Computed values

Calculations on adsorbed CF on bare W(110) (adsorbed as the whole molecule, 0.88 per square nanometre) with r²SCAN+rVV10 yield a d$_{min}$(C_ads-W_surf) of 2.09 Å and a largest Δd(C-F) on adsorption of 0.085 Å.